- triclinic SmBO₃ (samarium borate) (P-1, triclinic): r²SCAN highest polar LO phonon frequency 1463 1/cm
- MnH2C6O4S (C2/c): r²SCAN+rVV10 and HSE06 highest polar LO phonon frequency 3240 1/cm
- triclinic TeSe₃O (P1, triclinic): r²SCAN and r²SCAN+rVV10 highest polar LO phonon frequency 660 1/cm
- Ba4FeRuO8 (Cmmm): r²SCAN+U and HSE06 highest polar LO phonon frequency 640 1/cm
- olivine iron silicon sulfide: r²SCAN and HSE06 highest polar LO phonon frequency 573 1/cm
- monoclinic Cu₂TiF₈ (C2/m, monoclinic): r²SCAN and HSE06 highest polar LO phonon frequency 722 1/cm
- tetragonal Ba₄Sn₃O₁₀ (I4/mmm, tetragonal): r²SCAN highest polar LO phonon frequency 699 1/cm
- monoclinic RbLiMoO₄ (rubidium lithium molybdate) (Cc, monoclinic): r²SCAN highest polar LO phonon frequency 934 1/cm